According to MS-B86bl, tetragonal ScZrCu2 (P4mm, no. 99) has a DOS within ~0.2 eV of EF of 0.923 states/eV per atom and a mean Fermi velocity ⟨vF⟩ of 2.709 10⁵ m/s.